Within r²SCAN, CsNaV2O6 in C2/c, monoclinic is found to have a magnetization M of 0.0 μB per atom.

SrZrSe2 in P4/mmm was studied in PBEsol, where its magnetization M equals 0.0 μB per atom.

Within r2SCAN+rVV10, Mg5CdAs in P4/mmm, tetragonal is found to have a magnetization M of 0.0 μB per atom.

NaTlS2 in I4/mcm, tetragonal was studied in r²SCAN, where its magnetization M equals 0.0 μB per atom.

LaCo3Ni2 in P6/mmm, hexagonal was studied in r²SCAN (remark: the magnetic order is undecided), where its magnetization M equals 0.8 μB per atom.

BeB2O4 in R-3 was studied in r²SCAN, where its magnetization M equals 0.0 μB per atom.

Na3MgIn4 in P4/mmm, tetragonal was studied in r²SCAN, where its magnetization M equals 0.0 μB per atom.

Sr2RuRh4B4 in Fmmm, orthorhombic was studied in PBEsol, where its magnetization M equals 0.0 μB per atom.

ZnBe2F6 in C2, monoclinic was studied in r²SCAN, where its magnetization M equals 0.0 μB per atom.

Within PBEsol, MgZn2-type ScTc2 is found to have a magnetization M of 0.0 μB per atom.

Within r2SCAN+rVV10, Cs3Ag3Sb2 in R-3m, rhombohedral is found to have a magnetization M of 0.0 μB per atom.

Ta2CuBe3 in R-3m, rhombohedral was studied in r²SCAN (remark: the magnetic order is undecided), where its magnetization M equals 0.0 μB per atom.